TM run on MgPSe₃ in #148 finished: hole effective mass m_h* harmonically averaged over directions = 0.862 m_0
r2SCAN+rVV10 run on ScInN₂ in #156, under uniaxial strain of -2.4% in the [0001] direction finished: hole effective mass m_h* harmonically averaged over directions = 0.610 m_0